Calculated properties

Formula	System	Method	Length of the new Si-F bond in the product [Å]	Length of the new O-H bond in the product [Å]
(101) face of α-cristobalite SiO2 carrying 4.9 OCH3 per nm²	etch step (*O)3Si(OCH3) + HF(g) + HF(g) → (*O)2SiF(OCH3) + *OH + HF(g) (HF breaking the Si-O back bond, with a second HF as the proton's relay), 1.63 nm² cell	r2SCAN+rVV10	1.60	0.96